* Ti3AuAl2 in Cmmm, (010) surface, 11.7 Å film: r2SCAN work function φ 4.1 eV
* Rb3AsS4 in I-43m: HSE06 CBM effective mass 0.50 mₑ